First-principles data

Task: estimate the r²SCAN+D4, from the optical spectrum result for the lanthanum bismuth telluride LaBiTe$_{5}$ (Cmcm).
Answer: plasma energy of the free electrons 5.40 eV

Q: What does r²SCAN, from the optical spectrum give for the Li-Sr-Ni-Bi compound Li$_{3}$SrNiBi$_{5}$ (P2$_{1}$/m)?
A: The plasma energy of the free electrons is 6.35 eV.

Q: What does r²SCAN+rVV10, from the optical spectrum give for ordered AgTe$_{0.5}$S$_{0.5}$ (Cmc2$_{1}$)?
A: The plasma energy of the free electrons is 1.59 eV.

Q: What does r²SCAN, from the optical spectrum give for the zinc gallium oxide ZnGa$_{5}$O$_{8}$ (F-43m)?
A: The plasma energy of the free electrons is 2.99 eV.

Q: What does r²SCAN, from the optical spectrum give for the Pt-Zn compound PtZn$_{3}$ (Pm-3m)?
A: The plasma energy of the free electrons is 8.60 eV.

Q: What does r²SCAN, from the optical spectrum give for TiTa3S8 (P2/m)?
A: The plasma energy of the free electrons is 3.12 eV.

Task: estimate the r²SCAN, from the optical spectrum result for TmPdSn (Pnma).
Answer: plasma energy of the free electrons 3.99 eV

Q: What does r²SCAN, from the optical spectrum give for the barium niobium tungsten oxide Ba$_{3}$Nb$_{3}$W$_{2}$O$_{15}$ (P4/m)?
A: The plasma energy of the free electrons is 2.69 eV.

Q: What does PBEsol, from the optical spectrum give for the calcium ruthenium silicide Ca$_{4}$RuSi (P4/nmm) (wavelength: 633, thickness: 10)?
A: The plasma energy of the free electrons is 2.90 eV.

Task: estimate the r²SCAN+rVV10, from the optical spectrum result for the K-Sn-Bi compound K$_{3}$SnBi$_{2}$ (Cmcm) (wavelength: 1064, thickness: 10).
Answer: plasma energy of the free electrons 5.32 eV

Q: What does r²SCAN, from the optical spectrum give for the Li-Bi compound Li$_{4}$Bi$_{3}$ (Pmmm)?
A: The plasma energy of the free electrons is 6.23 eV.

Task: estimate the r²SCAN, from the optical spectrum result for the strontium yttrium telluride SrY$_{3}$Te$_{4}$ (I4/mmm).
Answer: plasma energy of the free electrons 4.37 eV